Computed values

Task: estimate the r2SCAN result for Ga3Ni4Si [No. 146].
Answer: spin polarisation of the current, negative for the minority spin 0.00 %, lowest plasma frequency of any direction 4.15 eV, highest plasma frequency of any direction 4.29 eV, resistivity times mean free path 16.9 10⁻¹⁶ Ω m², resistivity times mean free path, along the best axis 16.4 10⁻¹⁶ Ω m² and resistivity times mean free path, along the worst axis 17.2 10⁻¹⁶ Ω m²

Q: What does r2SCAN give for TaMo2B2 [P4/mbm]?
A: The spin polarisation of the current, negative for the minority spin is 0.00 %, the lowest plasma frequency of any direction is 4.55 eV, the highest plasma frequency of any direction is 5.27 eV, the resistivity times mean free path is 10.4 10⁻¹⁶ Ω m², the resistivity times mean free path, along the best axis is 10.3 10⁻¹⁶ Ω m² and the resistivity times mean free path, along the worst axis is 10.7 10⁻¹⁶ Ω m².

Task: estimate the r2SCAN result for Ca3Hg [Pnma].
Answer: spin polarisation of the current, negative for the minority spin 82 %, lowest plasma frequency of any direction 2.10 eV, highest plasma frequency of any direction 2.11 eV, resistivity times mean free path 44.0 10⁻¹⁶ Ω m², resistivity times mean free path, along the best axis 40.9 10⁻¹⁶ Ω m² and resistivity times mean free path, along the worst axis 46.2 10⁻¹⁶ Ω m²

Task: estimate the r²SCAN+rVV10 result for Pd2Sr3 [No. 148].
Answer: spin polarisation of the current, negative for the minority spin 0.00 %, root-mean-square Fermi velocity 4.02 10⁵ m/s, lowest plasma frequency of any direction 2.01 eV, resistivity times mean free path 41.6 10⁻¹⁶ Ω m², resistivity times mean free path, along the best axis 32.2 10⁻¹⁶ Ω m² and resistivity times mean free path, along the worst axis 48.8 10⁻¹⁶ Ω m²